Simulation summary

At the PBEsol level, TaIr3 (Pm-3m) (on the lattice of CrIr3) shows a ⟨d_NN⟩ of 2.672 angstrom and a mean bond length between the Ta site and its 12 nearest neighbours of 2.672 angstrom.